Calculated properties

| compound | symmetry | functional | density of states within about 0.4 eV of the Fermi level [states/eV per atom] |
|---|---|---|---|
| La2BiO2 | I4/mmm | SCAN+rVV10 | 0.150 |